Computed values

[PBE+D3(BJ)] BiSbSeTe2 (No. 160), 2D sheet, thickness of 2 layers: energy of cleavage = 0.49 J m-2
[PBE+D3(BJ)] 3R-molybdenum diselenide, 2D sheet, thickness of 3 layers: energy of cleavage = 0.57 J m-2